Computed values

| Formula | Case | Method | Remark | Energy barrier measured from the adsorbed state [eV] | Apparent barrier referenced to separated reactants [eV] | Reverse barrier height with respect to the products in their adsorbed state [eV] | Energetic span of the reaction path, desorption included (largest rise from any state to a later one) [eV] |
|---|---|---|---|---|---|---|---|
| OH-terminated α-cristobalite SiO2(101), 4.9 single SiOH/nm² | reaction O-HfCl3* + HCOOH → O-HfCl2(O2CH)* + HCl (co-reactant's ligand exchange; following O-H* + HfCl4 → O-HfCl3* + HCl; the grafted Hf is bonded to one O and one OH of the surface), periodic surface cell, 1.63 nm² | ωB97M-V//r2SCAN+rVV10 | r2SCAN+rVV10 missed its lab check on barriers; the saddle may be that of another motion | 1.08 | -0.02 | 0.06 | 1.16 |